Simulation summary

Task: estimate the r²SCAN result for Ti2CuGa (No. 123).
Answer: formation energy per atom -0.3 eV atom⁻¹

Q: What does r²SCAN give for Ta2Ni9Cu (No. 123)?
A: The formation energy per atom is -0.2 eV atom⁻¹.

Task: estimate the r²SCAN result for MgNiSi2 (No. 11).
Answer: formation energy per atom -0.3 eV atom⁻¹

Task: estimate the r²SCAN result for Ba2MgGe2O7 (No. 113).
Answer: formation energy per atom -2.6 eV atom⁻¹

Task: estimate the r²SCAN result for Sc3GaN (No. 221).
Answer: formation energy per atom -1.3 eV atom⁻¹

Q: What does r²SCAN give for V6Ga2H (I4/mmm)?
A: The formation energy per atom is -0.3 eV atom⁻¹.

Task: estimate the r²SCAN result for Pd7AuAs2 (No. 139).
Answer: formation energy per atom -0.3 eV atom⁻¹

Task: estimate the r²SCAN result for ZrTi2O (No. 65).
Answer: formation energy per atom -1.6 eV atom⁻¹

Q: What does r²SCAN+rVV10 give for stannite Cu2HgSiTe4 (No. 121)?
A: The formation energy per atom is -0.1 eV atom⁻¹.

Q: What does r²SCAN give for Y8CN3 (No. 166)?
A: The formation energy per atom is -1.0 eV atom⁻¹.

Task: estimate the r²SCAN result for ZnBe2S3 (Fdd2).
Answer: formation energy per atom -1.1 eV atom⁻¹

Q: What does r²SCAN give for NbMn2Ni9 (No. 123)?
A: The formation energy per atom is -0.2 eV atom⁻¹.

Q: What does r²SCAN give for Zr2MoPd (P4/mmm)?
A: The formation energy per atom is -0.4 eV atom⁻¹.

Q: What does r²SCAN give for Sc6Os7Al16 (No. 225)?
A: The formation energy per atom is -0.7 eV atom⁻¹.

Task: estimate the r²SCAN result for Ca4OS3 (No. 31).
Answer: formation energy per atom -2.4 eV atom⁻¹

Q: What does r²SCAN give for Y2Si (No. 139)?
A: The formation energy per atom is -0.6 eV atom⁻¹.

Task: estimate the r²SCAN result for Mg4TiN4 (No. 63).
Answer: formation energy per atom -1.1 eV atom⁻¹

Q: What does r²SCAN give for La2Ga6Al (No. 38)?
A: The formation energy per atom is -0.4 eV atom⁻¹.

Q: What does r²SCAN+rVV10 give for MgNi2O3 (No. 71)?
A: The formation energy per atom is -1.8 eV atom⁻¹.

Q: What does r²SCAN give for Mo2NiP (C2/m)?
A: The formation energy per atom is -0.4 eV atom⁻¹.

Task: estimate the r²SCAN result for TiMoP (No. 189).
Answer: formation energy per atom -1.0 eV atom⁻¹

Task: estimate the r²SCAN result for cubic ETO.
Answer: formation energy per atom -3.5 eV atom⁻¹

Task: estimate the r²SCAN result for Cd4SeS3 (No. 31).
Answer: formation energy per atom -0.8 eV atom⁻¹

Q: What does r²SCAN give for Cu2SiS3 (No. 36)?
A: The formation energy per atom is -0.5 eV atom⁻¹.